Calculated properties

- Pd6ZnBi (space group P4/mmm): r2SCAN magnetic moment 0.00 μB/atom
- InZr4N3 (space group P6_3/mmc): r2SCAN magnetic moment 0.00 μB/atom
- β-Mg2SiO4: r2SCAN magnetic moment 0.00 μB/atom
- AlNb3O6 (space group P6_322): r2SCAN magnetic moment 0.00 μB/atom
- Sn2Ge3SiO12 (space group Cmm2): r2SCAN magnetic moment 0.00 μB/atom
- Mg4BeSi10O25 (space group P2/c): r2SCAN magnetic moment 0.00 μB/atom
- InNb3Te2I6 (space group P3m1): r²SCAN+rVV10 magnetic moment 0.00 μB/atom
- Cu3TaTe2Se2 (space group F-43m): HSE06 magnetic moment 0.00 μB/atom